Computed values

The reaction O-H* + AlMe2(OiPr) → O-AlMe2* + iPrOH (first ligand exchange) on (101) surface of α-cristobalite SiO2 with 4.9 Q³ silanols per nm² (calculated in a cell of 1.63 square nanometers) was studied in r2SCAN+rVV10, where its highest occupied level of the slab (before the step, relative to vacuum) equals -8.31 eV, its lowest unoccupied level of the slab (before the step, relative to vacuum) equals -1.59 eV and its change in the cell's outward dipole (at the transition state, from the surface before the step) equals 0.44 e Å.
The reaction Si-H* + SiH3(NSi2H6) → Si-NSi2H6* + SiH4 (ligand's swap with surface hydrogen) on H-saturated Si(100)-2×1 (two H per dimer, one on each Si) (calculated in a cell of 1.18 square nanometers) was studied in r2SCAN+rVV10 (remark: its k-points omit Γ, so the gap may be too wide), where its highest occupied level of the slab (before the step, relative to vacuum) equals -5.25 eV, its lowest unoccupied level of the slab (before the step, relative to vacuum) equals -3.56 eV, its highest occupied level of the slab (after the step, with any gaseous product gone, relative to vacuum) equals -5.16 eV and its lowest unoccupied level of the slab (after the step, with any gaseous product gone, relative to vacuum) equals -3.52 eV.
Within HSE06//r2SCAN+rVV10, β-Si3N4(0001) (6.0 NH2/nm², 6.0 NH/nm²) after Cl substitution of 6.0 NH2/nm² (simulation cell with a 1.50 nm² cross-section parallel to the surface) is found to have a highest occupied level of the slab (relative to vacuum) of -7.08 eV and a lowest unoccupied level of the slab (relative to vacuum) of -2.04 eV.
Within r2SCAN+rVV10, the etch step (*Ge)2(*GeH)GeH + F(g) → (*Ge)2(*GeH)Ge• + HF(g) (F• taking H) on germanium (100) surface in the 2×1 reconstruction with one hydrogen atom at each end of every dimer (computational cell spanning 1.28 nm² in the surface plane) (remark: its k-points omit Γ, so the gap may be too wide) is found to have a highest occupied level of the slab (before the step, relative to vacuum) of -4.92 eV, a lowest unoccupied level of the slab (before the step, relative to vacuum) of -3.54 eV, a highest occupied level of the slab (after the step, with any gaseous product gone, relative to vacuum) of -4.94 eV and a lowest unoccupied level of the slab (after the step, with any gaseous product gone, relative to vacuum) of -4.17 eV.